First-principles data

1. CaVO3, (100) film, about 8 Å thick, with Se for the outermost O: PBEsol (remark: doubtful) density of states within about 0.2 eV of the Fermi level 0.305 states/eV per atom, spin polarisation near the Fermi level -33.60 %
2. NbPd [P4/mmm], (101) facet, 9.2 Å thick film: r2SCAN mean distance to the nearest neighbour 2.765 Å, distance between the film's outermost nuclei 6.907 Å, shortest distance between two atoms 2.752 Å
3. AgSn2Bi [Cmcm], (001) facet, 17.1 Å thick film: HSE06 work function 4.10 eV
4. ordered Ga0.4Al0.6 [R-3m], (10-11) facet, 10.0 Å thick film: HISS work function 4.30 eV
5. PtGaGe [F-43m], Cu atom occupying a Pt lattice site (Cu_Pt), site fraction 1/8: BEEF-vdW density of states within about 0.4 eV of the Fermi level 0.335 states/eV per atom
6. Al6P5Sb [C2], (100) facet, 11.8 Å thick film: HSE06 calculated smallest direct gap 1.518 eV
7. Pt2NiCu5 [R3m], (11-20) surface, 6.6 Å film: r2SCAN work function 4.63 eV
8. Nb2IrSi2 [P4/mbm], (100) facet, 12.2 Å thick film: rMGGAC work function 4.30 eV
9. Pd7Ag6 [R-3m]: EAM (force field) elastic constant C44 18.57 GPa, Poisson's ratio (Hill average) 0.395, longitudinal speed of sound in a polycrystal 4.082 km/s, transverse speed of sound in a polycrystal 1.704 km/s, elastic Debye temperature 225.7 K
10. germanium carbide [P-6m2], Sn atom occupying a Ge lattice site (Sn_Ge) (3-fold site), site fraction 1/16: r2SCAN lattice constant a 3.239 Å, lattice constant c 10.90 Å, mean distance from the doped site to its 3 nearest neighbours 2.112 Å, change in volume per atom 2.093 %
11. Zr4SnSe5Te5 [P3m1], As atom occupying a Te lattice site (As_Te) (site 5 of 5), site fraction 1/15: SOGGA11 density of states within about 0.4 eV of the Fermi level 0.256 states/eV per atom
12. Pt2NiZn [I4/mmm], (100) facet, 7.8 Å thick film: HSE06 density of states within about 0.2 eV of the Fermi level 0.232 states/eV per atom, spin polarisation near the Fermi level -36.87 %, largest spin moment on one atom 1.381 μB
13. cadmium diiodide [P-3m1], two-dimensional (2D) nanosheet, 1L nanosheet: LDA cleavage energy 0.12 J/m²
14. Zr2Ni2Au [P4/mbm], W atom occupying a Zr lattice site (W_Zr), site fraction 1/12: rMS-RPBEl (remark: doubtful: it includes the strain energy of another functional's geometry) substitution energy 2.15 eV
15. Sr2NiCuSb2 [P-6m2], Fe atom occupying a Ni lattice site (Fe_Ni), site fraction 1/4: optPBE-vdW (remark: doubtful: it includes the strain energy of another functional's geometry) substitution energy 0.98 eV
16. Mg3WN3 [Cmcm], O atom occupying a N lattice site (O_N) (site 1 of 2), 4.17% O-doped: PBEsol density of states within about 0.4 eV of the Fermi level 0.121 states/eV per atom
17. WPt4 [I4/m]: r2SCAN formation energy -0.28 eV per atom
18. CaCu2O3 [Pmmn], La atom occupying a Ca lattice site (La_Ca), site fraction 1/8: HSE06 density of states within about 0.4 eV of the Fermi level 0.220 states/eV per atom
19. ScTe4 [P4/mcc]: PBEsol volume 30.2 Å³ per atom
20. Sc5Pd4Au [P4/mmm], (110) surface, 9.2 Å film: PET-OMat-S (machine-learned potential) surface energy 1.07 J/m²
21. BaPb4Te2S3 [Imm2]: LDA calculated band gap 0.68 eV
22. ZrPtGe [P63mc]: r2SCAN+SOC density of states within about 0.2 eV of the Fermi level 0.226 states/eV per atom
23. Mg2MnCl6 [C2/m], two-dimensional (2D) nanosheet, 1L nanosheet: r2SCAN+rVV10 hole mass (harmonic mean over directions) 1.579 m_e, largest spin moment on one atom 4.562 μB
24. La3ScO6 [R-3], neutral O monovacancy (V_O) (next to 1 Sc), 40-site supercell, all Δμ = 0 relative to the elemental phases: r2SCAN formation energy 6.96 eV
25. PtSn2 [P21/c], (100) facet, 12.1 Å thick film: r2SCAN-L density of states within about 0.2 eV of the Fermi level 0.495 states/eV per atom
26. Cs2GeBr4ClI [I4mm]: AM05 (remark: doubtful: it includes the strain energy of another functional's geometry) energy of mixing from Cs2GeCl5I and Cs2GeBr5I in the I4mm structure 1.395 meV/atom
27. LaYAuSi3 [Fmmm]: rMS-RPBEl density of states within about 0.4 eV of the Fermi level 0.330 states/eV per atom
28. SrScPt2Zn [I-4m2], (100) surface, 8.3 Å film: HSE06 density of states within about 0.2 eV of the Fermi level 0.324 states/eV per atom
29. Sc2RuZn2 [I4/mmm], (101) facet, 6.3 Å thick film: r2SCAN+SOC calculated band gap 0.00 eV
30. alpha-SnO [P4/nmm], sheet, 3 layers: r2SCAN+rVV10 electron affinity 3.84 eV [lab value: SnO (P4/nmm): electron affinity = 3.8 eV (printed film about 4 nm thick, UPS)]
31. Ti2Nb2C3 [C2/m], (001) surface, 5.3 Å film: r2SCAN surface energy 2.58 J/m²
32. diniobium pentoxide [P21/m]: DD-r2SCANH calculated band gap 4.98 eV [lab value: Nb2O5 (amorphous): band gap = 3.4 eV]